PBE+rVV10L run on Cd4Mg3ZnTe8 [I-4m2] (remark: doubtful: it includes the strain energy of another functional's geometry) finished: energy of mixing from CdZnTe2 and CdMgTe2 in the P-4m2 structure = 2.874 meV/atom